With the filling of voids (a learned potential's choice of filling), we obtain for Co7Cs7O16 in P-4, #81 (element: Cs) a Cs atoms taken up per formula unit of 1.